First-principles data

Ga3BP4 (R3m); GFN1-xTB (tight binding); bulk modulus 83 GPa
InGa3AsBi3 (R3m); DFT (PBEsol); bulk modulus 43 GPa